Calculated properties

v2-sregTM gives TmBi₂O₄Br (P4/mmm) ((001) plane strained biaxially by +1.5%, remaining dimensions unchanged) a density of states within about 0.2 eV of the Fermi level of 0.649 states/eV per atom, a spin polarisation near the Fermi level of -100 % and a largest spin moment on one atom of 1.910 μB.
PBEsol predicts that Ag₂Au (I4/mmm) has a lowest optical phonon at the zone centre (negative if imaginary) of 84.05 cm⁻¹.